compound & symmetry & case & theory & calculated E$_{g}$ [eV] \\
\hline
B7N4P3 & I-4m2 & at 4.5 GPa & TASK & 1.00 \\